Q: What does r2SCAN on HSE06 geometries give for the V(O)–Sr(Hf) center in monoclinic hafnium(IV) oxide (charge +1, spin 1/2, on the O site with 3 Hf at a mean 2.08 Å, about C1 symmetry, nucleus: Hf with 7 O at 2.02 to 2.26 Å, 4.19 Å from the atom with the most spin) (remark: this charge is never the stable one)?
A: The spin density integrated over the atom's Voronoi cell is 0.000 electrons.

Q: What does PBEsol on HSE06 geometries give for vanadium incorporated on the Si sublattice neighboring As incorporated on the Si sublattice in 4H-carborundum (4H polytype, charge 0, spin 1, on the hexagonal site of Si and the quasi-cubic site of Si, about Cs symmetry, nucleus: Si with 4 C at 1.83 to 1.91 Å, 3.1 Å from the atom with the most spin, mean of 2 alike)?
A: The spin density integrated over the atom's Voronoi cell is 0.013 electrons.